ωB97M-V//PBE0-D3(BJ) gives gaseous Ni(dmp)2 (dmp: 3-dimethylaminopropyl) a ground-state spin multiplicity (2S+1) of 1.
rev-vdW-DF2 gives Ga_Al in the topmost plane of θ-CuAl₂(001) (Al termination) (remark: run without spin, though it may be magnetic) a vertical position of Ga above the clean surface's outermost atoms of 0.03 Å, a Ga displacement from the ideal lattice site of 0.10 Å, a nearest Ga–Cu separation of 2.53 Å, a nearest Ga–Al separation of 2.59 Å, a q_Bader(Ga) of -0.24 e and a max. host atom displacement of 0.07 Å.